When Sc2ZrNiCu2Al3 (Amm2) (+2.25% biaxial strain in the (100) plane, other dimensions held) is calculated with DFT (r2SCAN), the density of states N(E) averaged over approximately EF ± 0.2 eV is 0.503 states/eV per atom, the ΔE vs. the undeformed cell is 11.97 meV per atom and the mean in-plane normal stress in the tension-positive convention is 5.055 GPa.

We ran DFT (r2SCAN) on CdSn5Te6 (C2/m) (+3% (001) biaxial strain, out-of-plane dimension fixed) and found that its mean NN distance is 3.181 angstrom, its shortest Sn–neighbor distance in the first coordination shell is 3.204 angstrom and its maximum distance from Sn to its first-shell neighbors is 3.311 angstrom.

When Sr2ZnPBi (Cmc2_1) (at 8 GPa) is calculated with DFT (r2SCAN) (remark: doubtful: the gap is so narrow that the bands may be crossed or inverted), the computed smallest direct gap is 0.030 eV.

We ran rVV10 on CoC4N2H4I2 (Cmmm) and found that its softest optical mode frequency at q = 0 (negative if unstable) is -63.20 cm^-1.

We ran DFT-PBEsol on TaNi2B4 (Immm) (at 3 GPa) and found that its density of states N(E) averaged over approximately EF ± 0.2 eV is 0.388 states/eV per atom.

When Zr4RuAlC2 (P-6m2) (at 8 GPa) is calculated with WC, the density of states N(E) averaged over approximately EF ± 0.2 eV is 0.600 states/eV per atom.

When InAl4NAs4 (Imm2) is calculated with DFT (r2SCAN), the direction-averaged hole mass mh (harmonic mean) is 0.366 m_0.

When MnNi3Se2S2 (Cmm2) (constrained to the CoNi3Se2S2 lattice) is calculated with hybrid DFT (HSE06), the density of states N(E) averaged over approximately EF ± 0.2 eV is 0.334 states/eV per atom.

When NpH3 (P-3m1) (+3.6% biaxial strain in the (0001) plane) is calculated with DFT (r2SCAN) (remark: doubtful: the result may have an error that comes from the set-up or the analysis), the largest atomic spin magnetic moment is 3.066 μB.

When Hf4O (Pm-3m) is calculated with DFT (r2SCAN), the bulk elastic modulus is 146 GPa.

When C6H6INO (P2_1) is calculated with rVV10, the cell volume per atom is 11 Å³/atom.

When Ti3Ni2Al (P4/mmm) is calculated with hybrid DFT (HSE06), the softest optical mode frequency at q = 0 (negative if unstable) is 82.98 cm^-1.